Q: What does r2SCAN+rVV10 give for a Cl atom (bonded to Zr, and to Si of the surface; one of 2 alike) of intact adsorbed ZrCl4 on bare Si0.5Ge0.5(100), with buckled dimers (p(2×2)) (coverage 0.82 per nm²) (remark: one random arrangement of the alloy)?
A: The bond length Cl-Zr is 2.59 Å, the bond length Cl-Si (to the surface) is 2.26 Å and the height above the adsorbate-free surface's top heavy atom is 1.4 Å.